{"compound": "KCa3Ni3Ru6P9", "space_group": "Fmmm, orthorhombic", "method": "r2SCAN", "magnetic moment per atom [Bohr magnetons per atom]": 0.00}
{"compound": "Y3Si2", "space_group": "P6_3mc, hexagonal", "method": "r2SCAN", "magnetic moment per atom [Bohr magnetons per atom]": 0.02}
{"compound": "K2Pt5Cu43", "space_group": "P3, trigonal", "method": "r2SCAN", "magnetic moment per atom [Bohr magnetons per atom]": 0.00}
{"compound": "Al4O3N2", "space_group": "Cc", "method": "r2SCAN", "magnetic moment per atom [Bohr magnetons per atom]": 0.00}
{"compound": "NbIr8", "space_group": "I4/mmm, tetragonal", "method": "r2SCAN", "magnetic moment per atom [Bohr magnetons per atom]": 0.00}
{"compound": "Y4Ga2O9", "space_group": "P2_1/c, monoclinic", "method": "HSE06", "magnetic moment per atom [Bohr magnetons per atom]": 0.00}
{"compound": "In2SCl4", "space_group": "P-1, triclinic", "method": "r²SCAN+rVV10", "magnetic moment per atom [Bohr magnetons per atom]": 0.00}
{"compound": "Tl2V2O7", "space_group": "P2_1/c, monoclinic", "method": "r²SCAN+U", "magnetic moment per atom [Bohr magnetons per atom]": 0.00}
{"compound": "Sr2C13O2", "space_group": "P321, trigonal", "method": "r²SCAN+rVV10", "magnetic moment per atom [Bohr magnetons per atom]": 0.00}
{"compound": "Ce2Y15Ta5Tc2O42", "space_group": "P1, triclinic", "method": "r2SCAN", "remark": "the magnetic order is undecided", "magnetic moment per atom [Bohr magnetons per atom]": 0.12}
{"compound": "ZnV7O17", "space_group": "P2", "method": "r²SCAN+U", "remark": "the magnetic order is undecided", "magnetic moment per atom [Bohr magnetons per atom]": 0.12}
{"compound": "Ba4Sn3O10", "space_group": "Cmce, orthorhombic", "method": "r2SCAN", "magnetic moment per atom [Bohr magnetons per atom]": 0.00}
{"compound": "Ti5Os2O2", "space_group": "P4/mmm", "method": "r2SCAN", "magnetic moment per atom [Bohr magnetons per atom]": 0.00}
{"compound": "CaHg3Cd3O6(OH)Cl", "space_group": "P-3m1, trigonal", "method": "HSE06+D3", "magnetic moment per atom [Bohr magnetons per atom]": 0.00}
{"compound": "Rb3Ti8O17", "space_group": "Cm, monoclinic", "method": "r2SCAN", "magnetic moment per atom [Bohr magnetons per atom]": 0.04}
{"compound": "Na8Li2H(CH3)(CN2)4", "space_group": "P-1, triclinic", "method": "r²SCAN+rVV10", "magnetic moment per atom [Bohr magnetons per atom]": 0.00}
{"compound": "Cu3In5Sn", "space_group": "P3m1, trigonal", "method": "r2SCAN", "magnetic moment per atom [Bohr magnetons per atom]": 0.00}
{"compound": "YCu2ScSe4", "space_group": "P3m1, trigonal", "method": "HSE06", "magnetic moment per atom [Bohr magnetons per atom]": 0.00}
{"compound": "Sr8Mn7TaSe8O48", "space_group": "C2", "method": "r²SCAN+U", "remark": "the magnetic order is undecided", "magnetic moment per atom [Bohr magnetons per atom]": 0.06}
{"compound": "BiAs3O6", "space_group": "P4_332, cubic", "method": "PBEsol", "magnetic moment per atom [Bohr magnetons per atom]": 0.00}
{"compound": "YGa2", "space_group": "P6/mmm, hexagonal", "method": "r2SCAN", "magnetic moment per atom [Bohr magnetons per atom]": 0.00}
{"compound": "SiS", "space_group": "P21/c", "method": "HSE06+D3", "magnetic moment per atom [Bohr magnetons per atom]": 0.00}
{"compound": "MgBeF4", "space_group": "Cmcm, orthorhombic", "method": "r²SCAN+rVV10", "magnetic moment per atom [Bohr magnetons per atom]": 0.00}
{"compound": "Cs2Li2BeAl2As4", "space_group": "Ibam", "method": "r²SCAN+rVV10", "magnetic moment per atom [Bohr magnetons per atom]": 0.00}
{"compound": "Sn2Sb", "space_group": "R-3m, rhombohedral", "method": "rev-vdW-DF2", "magnetic moment per atom [Bohr magnetons per atom]": 0.00}
{"compound": "ordered GaSb0.5P0.5", "space_group": "I-42d, tetragonal", "method": "r2SCAN", "magnetic moment per atom [Bohr magnetons per atom]": 0.00}
{"compound": "ZnO", "space_group": "P63/m", "method": "HSE06", "magnetic moment per atom [Bohr magnetons per atom]": 0.00, "experiment": "ZnO (P63mc): saturation moment per atom 0.0045 μB (298 K, defect-induced, 480 nm sputtered oxygen-tuned film; thicker films diamagnetic, SQUID magnetometry)"}
{"compound": "Cs6Tl2ScTe4F23", "space_group": "P2/m, monoclinic", "method": "r²SCAN+rVV10", "magnetic moment per atom [Bohr magnetons per atom]": 0.00}
{"compound": "L21 Co2MnSb", "method": "r2SCAN", "magnetic moment per atom [Bohr magnetons per atom]": 1.50}
{"compound": "Ni18Ge7Si2", "space_group": "P-6m2, hexagonal", "method": "r2SCAN", "magnetic moment per atom [Bohr magnetons per atom]": 0.00}
{"compound": "TlInWO6", "space_group": "P321", "method": "HSE06", "magnetic moment per atom [Bohr magnetons per atom]": 0.00}
{"compound": "BaSc5Ru4", "space_group": "P4/nmm, tetragonal", "method": "r2SCAN", "remark": "the magnetic order is undecided", "magnetic moment per atom [Bohr magnetons per atom]": 0.02}